First-principles data

Within PBE, α-NaCoO<sub>2</sub> is found to have a formation energy per atom of -1.30 eV/atom.